Relaxed structures from a DFT study of octafluorocyclobutane adsorbed on a free monolayer of WS2

They can include metastable forms and reference structures, such as a clean host or a free molecule. Learned potentials proposed many of the starting structures, and made any amorphous part.

A slab (C4F8S32W16), relaxed in r2SCAN+rVV10 with the first atom held:
60
Lattice="12.6823 0 0 -6.3411 10.9832 0 0 0 24" pbc="T T F"
S 1.585 0.915 5
S 4.755 0.915 5
S 7.925 0.915 5.001
S 11.096 0.915 5
S -0.001 3.661 4.999
S 3.17 3.661 4.998
S 6.341 3.66 5
S 9.511 3.66 5
S -1.586 6.407 5
S 1.584 6.408 5
S 4.754 6.407 4.998
S 7.926 6.406 4.999
S -3.171 9.152 5
S -0.001 9.153 5.001
S 3.169 9.153 5.001
S 6.34 9.152 4.998
W -0.002 1.831 6.562
W 3.171 1.832 6.562
W 6.34 1.83 6.563
W 9.511 1.83 6.563
W -1.586 4.576 6.562
W 1.584 4.576 6.561
W 4.755 4.576 6.56
W 7.926 4.576 6.562
W -3.171 7.322 6.562
W -0.001 7.322 6.563
W 3.17 7.322 6.562
W 6.34 7.321 6.56
W -4.757 10.066 6.561
W -1.587 10.068 6.563
W 1.584 10.068 6.564
W 4.755 10.068 6.562
S 1.585 0.915 8.118
S 4.755 0.915 8.126
S 7.926 0.915 8.126
S 11.096 0.915 8.125
S 0 3.662 8.124
S 3.17 3.663 8.122
S 6.34 3.661 8.124
S 9.511 3.661 8.125
S -1.587 6.406 8.125
S 1.585 6.406 8.124
S 4.755 6.406 8.123
S 7.925 6.407 8.124
S 6.34 9.149 8.123
S -3.172 9.151 8.125
S -0.001 9.152 8.126
S 3.17 9.152 8.125
F 2.884 1.996 10.932
F -6.107 10.843 10.941
F 0.217 2.042 11.158
F -3.439 10.799 11.166
C 0.774 0.899 11.579
C 2.346 0.961 11.578
C 0.791 0.778 13.146
C 2.33 1.095 13.144
F 2.59 2.345 13.546
F -5.81 10.515 13.558
F 3.098 0.23 13.804
F 0.025 1.65 13.8

A slab (C4F8S32W16), relaxed in r2SCAN+rVV10 with the first atom held:
60
Lattice="12.6823 0 0 -6.3411 10.9832 0 0 0 24" pbc="T T F"
S 1.585 0.915 5
S 4.759 0.914 5.001
S 7.929 0.915 5.004
S 11.098 0.915 5.004
S 0.001 3.661 5.003
S 3.171 3.662 5.001
S 6.342 3.66 5.001
S 9.514 3.66 5.002
S -1.583 6.406 5.001
S 1.587 6.406 5.004
S 4.756 6.408 5.002
S 7.926 6.407 5
S -3.169 9.153 5
S 0.003 9.152 5.003
S 3.172 9.153 5.005
S 6.34 9.153 5.002
W 0.002 1.83 6.566
W 3.172 1.83 6.561
W 6.343 1.83 6.564
W 9.514 1.831 6.566
W -1.585 4.577 6.565
W 1.587 4.576 6.566
W 4.757 4.576 6.563
W 7.927 4.576 6.562
W -3.17 7.322 6.561
W 0.001 7.322 6.565
W 3.171 7.322 6.567
W 6.342 7.322 6.564
W -4.755 10.067 6.562
W -1.584 10.067 6.563
W 1.587 10.068 6.567
W 4.757 10.068 6.567
S 1.59 0.913 8.123
S 4.757 0.915 8.125
S 7.927 0.916 8.128
S 11.099 0.916 8.13
S 0.001 3.661 8.126
S 3.174 3.659 8.124
S 6.342 3.661 8.126
S 9.511 3.663 8.126
S -1.587 6.409 8.124
S 1.586 6.406 8.13
S 4.757 6.405 8.127
S 7.928 6.407 8.125
S -3.17 9.152 8.125
S 0 9.152 8.128
S 3.172 9.152 8.129
S 6.344 9.153 8.127
F 0.593 1.874 11.04
F -1.771 3.084 11.042
F 1.792 4.249 11.024
F -0.574 5.459 11.05
C 0.361 2.607 12.133
C -1.042 3.32 12.137
C 1.074 4.011 12.126
C -0.329 4.723 12.139
F 0.603 1.886 13.23
F -1.767 3.081 13.232
F 1.811 4.247 13.213
F -0.558 5.442 13.24

A slab (C4F8S32W16), relaxed in r2SCAN+rVV10 with the first atom held:
60
Lattice="12.6823 0 0 -6.3411 10.9832 0 0 0 24" pbc="T T F"
S 1.585 0.915 5
S 4.756 0.916 5
S 7.927 0.915 4.998
S 11.097 0.915 4.998
S 0 3.663 5
S 3.171 3.662 5
S 6.341 3.662 5
S 9.512 3.663 5
S -1.585 6.408 5.002
S 1.585 6.408 5.002
S 4.756 6.407 5.002
S 7.927 6.408 5.002
S -3.17 9.153 5.002
S -0.001 9.152 5.001
S 3.171 9.152 5.001
S 6.341 9.152 5.001
W -0.001 1.831 6.561
W 3.17 1.831 6.562
W 6.342 1.831 6.561
W 9.512 1.831 6.56
W -1.585 4.577 6.563
W 1.585 4.577 6.563
W 4.756 4.576 6.564
W 7.927 4.577 6.563
W -3.171 7.323 6.565
W 0 7.323 6.565
W 3.171 7.322 6.564
W 6.341 7.322 6.564
W -4.756 10.068 6.562
W -1.585 10.069 6.564
W 1.585 10.068 6.562
W 4.756 10.068 6.562
S 1.583 0.915 8.122
S 4.756 0.918 8.122
S 7.929 0.915 8.121
S 11.097 0.916 8.124
S 0 3.66 8.125
S 3.169 3.661 8.125
S 6.342 3.661 8.125
S 9.511 3.66 8.125
S -1.585 6.407 8.127
S 1.585 6.407 8.127
S 4.756 6.406 8.127
S 7.926 6.406 8.127
S -3.171 9.155 8.127
S 0 9.155 8.127
S 3.171 9.153 8.125
S 6.341 9.153 8.125
F 3.024 1.595 10.923
F 6.479 1.592 10.923
F 4.754 3.606 11.197
F -1.591 10.567 11.268
C 3.642 1.613 12.11
C 5.861 1.611 12.111
C 4.751 0.503 12.234
C 4.753 2.723 12.197
F 2.744 1.63 13.094
F 6.759 1.626 13.095
F 4.753 3.357 13.375
F -1.591 10.896 13.435

A slab (C4F8S32W16), relaxed in r2SCAN+rVV10 with the first atom held:
60
Lattice="12.6823 0 0 -6.3411 10.9832 0 0 0 24" pbc="T T F"
S 1.585 0.915 5
S 4.755 0.916 4.999
S 7.926 0.915 4.999
S 11.097 0.914 4.999
S 0.001 3.659 4.996
S 3.171 3.659 4.999
S 6.34 3.66 4.997
S 9.511 3.661 4.994
S -1.587 6.407 4.994
S 1.586 6.405 4.996
S 4.756 6.406 4.998
S 7.925 6.408 4.996
S -3.173 9.154 4.998
S -0.001 9.153 4.995
S 3.17 9.152 4.997
S 6.34 9.153 4.999
W -0.001 1.83 6.561
W 3.171 1.83 6.562
W 6.34 1.831 6.561
W 9.512 1.832 6.559
W -1.585 4.577 6.555
W 1.585 4.575 6.56
W 4.756 4.576 6.561
W 7.926 4.577 6.557
W -3.171 7.322 6.558
W -0.001 7.321 6.556
W 3.17 7.321 6.559
W 6.34 7.322 6.561
W -4.757 10.068 6.562
W -1.586 10.068 6.559
W 1.584 10.066 6.559
W 4.754 10.068 6.562
S 1.584 0.915 8.124
S 4.757 0.914 8.125
S 7.927 0.914 8.118
S 11.095 0.916 8.125
S -0.002 3.662 8.121
S 3.17 3.661 8.124
S 6.342 3.662 8.123
S 9.513 3.665 8.117
S -1.586 6.406 8.119
S 1.583 6.407 8.12
S 4.755 6.407 8.123
S 7.926 6.406 8.121
S -0.003 9.149 8.118
S 3.168 9.15 8.122
S -3.171 9.152 8.122
S 6.34 9.152 8.124
F 9.046 2.243 10.959
F 0.938 10.337 10.979
F 3.103 10.594 11.22
F 6.89 1.997 11.277
C 8.235 0.016 11.631
C 8.111 1.582 11.64
C 8.109 0.012 13.196
C 8.297 1.571 13.2
F 9.539 1.924 13.556
F 0.54 10.639 13.597
F 7.401 2.265 13.898
F 2.689 10.294 13.853
